DFT results

- clean Ir(111) surface, surface Ir atom (bonded to 9 Ir, and to Cl of the adsorbate; level with the adsorbate-free surface's top heavy atom; one of 6 alike) beside reacted Cl2 (split into 2 × Cl (on Ir)), surface concentration Γ = 0.98 nm⁻²: r2SCAN on r2SCAN+rVV10 geometries (remark: other products may be lower) ground-state q_Bader(Ir) 0.04 e, Bader charge on core-ionised Ir, counting the hole's positive charge -0.11 e, highest minus lowest initial-state Ir 4f7/2 core-level shift (CLS) among like atoms 0.09 eV